First-principles data

Compound & Space group & System & Functional & Remark & Computed minimum direct band gap [eV] & observed \\
\hline
Te5Se7 & P1 & biaxially strained by -2% in the (001) plane & r²SCAN+D3(BJ) & doubtful: it relaxed to a cell whose proportions differ from the given one's by over 8% & 0.767 & - \\
6H-SiC & P63mc & started as P63mc (form 2) & GW (G0W0@PBE) & - & 4.063 & SiC (cubic, F-43m): smallest direct gap = 6.0 eV (300 K) \\
ZrS2 & P2_1/c & biaxially strained by +0.8% in the (010) plane & GFN1-xTB (tight binding) & - & 0.775 & - \\
Sn3Ge3Si2 & P3m1 & - & HSE06 & doubtful: the step to a band edge, which was taken from another method's bands, may not hold here & 0.439 & - \\
Si7Ge4Sn3 & Cm & biaxially strained by +1.2% in the (010) plane & HSE06@PBE & - & 0.830 & - \\
Sn2S3Se & Pmc2_1 & +1% [010] uniaxial strain & HSE06@PBE & - & 1.561 & - \\
Bi2WO6 & Cmce & +2% uniaxial strain along [001] & HSE06@PBE & - & 2.030 & - \\
BeCdSi2P4 & I-4 & pressure: 16 GPa & r²SCAN & - & 1.466 & - \\
PtPdSe2S2 & P2_1/c & biaxially strained by -0.8% in the (001) plane & LDA & - & 0.659 & - \\
InGaAl2O6 & Cm & biaxially strained by +1.5% in the (100) plane & HSE06@PBE & - & 4.656 & - \\
GeBi2Sb2Te7 & P3m1 & - & HSE06@PBE & doubtful: the step to a band edge, which was taken from another method's bands, may not hold here & 0.464 & - \\
GeBiSbSe4 & - & two-dimensional crystal & rSCAN & - & 0.545 & - \\